DFT results

crystal; symmetry; case; functional; remark; result; measured
TiO2(B); C2/m; +1.2% biaxial strain in the (010) plane; DFT-PBEsol; doubtful; orientationally averaged effective hole mass (harmonic average) 4.103 m_e; unstrained TiO2 (anatase, I41/amd): hole mass = 0.8 m_e (298 K)
cesium mercury chloride Cs2HgCl4; P2_1, monoclinic; -; DFT-PBEsol; doubtful; orientationally averaged effective hole mass (harmonic average) 1.415 m_e; -
Lu4HfO4Se4; C2/m; -; DFT-PBEsol; -; orientationally averaged effective hole mass (harmonic average) 0.434 m_e; -
HfZrSi2O8; I-4, tetragonal; +2% uniaxial deformation along [001], cell otherwise fixed; DFT-PBEsol; -; "orientationally averaged effective hole mass (harmonic average) 1.521 m_e; elastic strain energy 3.723 meV per atom; applied uniaxial stress (σ > 0 for tension) 6.320 GPa"; -
Ge4SSe2Te; Pm, monoclinic; -; DFT (LDA); -; orientationally averaged effective hole mass (harmonic average) 0.518 m_e; -
BAl3N4; Cm, monoclinic; -; DFT-r2SCAN; -; orientationally averaged effective hole mass (harmonic average) 0.815 m_e; -
TiSn3S4Se4; P3m1, trigonal; (0001)-plane biaxial strain: +1.5%, cell clamped out of plane; PBE+D3(BJ); doubtful: the gap is so narrow that the bands may be inverted; orientationally averaged effective hole mass (harmonic average) 1.175 m_e; -
Si5GeN8; Pm; +2.4% uniaxial strain along [010]; GFN1-xTB (tight binding); -; "orientationally averaged effective hole mass (harmonic average) 1.827 m_e; elastic strain energy 6.206 meV per atom; applied uniaxial stress (σ > 0 for tension) 7.158 GPa"; -
Mg2GeO4; P-3m1, trigonal; +0.8% uniaxial deformation along [11-20]; DFT-r2SCAN; -; "orientationally averaged effective hole mass (harmonic average) 7.861 m_e; elastic strain energy 0.276 meV per atom; applied uniaxial stress (σ > 0 for tension) 1.200 GPa"; -
ScInN2; R3m; -; DFT-r2SCAN; -; orientationally averaged effective hole mass (harmonic average) 0.915 m_e; -
beryllium cadmium zinc selenide BeCd2ZnSe4; Pm, monoclinic; (100)-plane biaxial strain: +1.5%, cell clamped out of plane; mBJ; -; orientationally averaged effective hole mass (harmonic average) 0.529 m_e; -
ordered Ge1.5Si1.5N4; C2, monoclinic; -4.5% uniaxial deformation along [001]; DFT-PBEsol; doubtful; orientationally averaged effective hole mass (harmonic average) 1.317 m_e; -
AuZn3SbO6; R-3c; -; DFT-r2SCAN; doubtful; orientationally averaged effective hole mass (harmonic average) 2.480 m_e; -
barium strontium titanium oxide BaSrTi2O6; I4mm, tetragonal; +3% shear, axes [001] and [100]; mBJ; doubtful; orientationally averaged effective hole mass (harmonic average) 1.502 m_e; -
strontium lead titanium oxide SrPbTi2O6; P4/mmm, tetragonal; -3% uniaxial deformation along [001], cell otherwise fixed; WC; doubtful; orientationally averaged effective hole mass (harmonic average) 1.592 m_e; -
LaLuO3; P3m1; -; DFT-PBEsol; doubtful; orientationally averaged effective hole mass (harmonic average) 1.082 m_e; -